Simulation summary

| Formula | Symmetry | System | Functional | Longest Cl bond length in the first coordination shell [Å] | Volumetric strain [%] |
|---|---|---|---|---|---|
| Cl | Cmce | at 2 GPa | HSE06+D3 | 1.970 | -20.48 |